Calculated properties

r2SCAN+rVV10 on rescaled r2SCAN geometries predicts that S trapped at a vacancy of Ni in cubic NiAl intermetallic (Pm-3m) (remark: not checked against measurements) has a log10 of the vacancies per host atom needed to trap half of the S (100 °C) of -38.0, a log10 of the vacancies per host atom needed to trap half of the S (400 °C) of -21.1 and a log10 of the vacancies per host atom needed to trap half of the S (800 °C) of -13.3.